The reaction Y-O-H* + InMe3 → Y-O-InMe2* + CH4 (next cycle's ligand exchange; following O-H* + YCp3 → O-Y(C5H5)2* + CpH and then O-Y(C5H5)2* + H2O → O-Y(C5H5)(OH)* + CpH and then O-Y(C5H5)(OH)* + H2O → O-Y(OH)2* + CpH; the grafted Y is bonded to three O and one OH of the surface) on (101) surface of α-cristobalite SiO<sub>2</sub> with 4.9 Q³ silanols per nm² (1.63 nm² supercell) was studied in r2SCAN+rVV10 (remark: not checked against measurements; a surface group had already gained or lost an atom, unlike in the equation; the reference surface relaxed to a lower form; the starting fragment isn't quite the equation's), where its adsorption energy before reaction (negative if bound) equals -1.33 eV, its reaction energy (from the separated reactants to the separated products) equals -1.13 eV, its reaction energy (from the separated reactants to the separated products, at the best site found) equals -1.41 eV, its reaction energy (from the separated reactants to the adsorbed products, before desorption) equals -1.26 eV and its desorption energy of the gaseous product equals 0.13 eV. The reaction N-H* + SiMe4 → N-SiMe3* + CH4 (first ligand exchange) on β-Si3N4(0001) with 6.0 NH2 and 6.0 NH per nm² (1.50 nm² cell) was studied in r2SCAN+rVV10 (remark: not checked against measurements), where its adsorption energy before reaction (negative if bound) equals -0.43 eV, its reaction energy (from the separated reactants to the separated products) equals -0.97 eV, its reaction energy (from the separated reactants to the adsorbed products, before desorption) equals -1.11 eV and its desorption energy of the gaseous product equals 0.14 eV. Within rev-vdW-DF2//r2SCAN+rVV10, the etch step (*Ge)GeI3 + H(g) → *Ge• + GeHI3(g) (H• breaking the last Ge-Ge back bond) on (111)-oriented germanium in which every top surface atom carries one H atom (1.25 nm² surface cell) (remark: not checked against measurements) is found to have an adsorption energy before reaction (negative if bound) of -0.09 eV.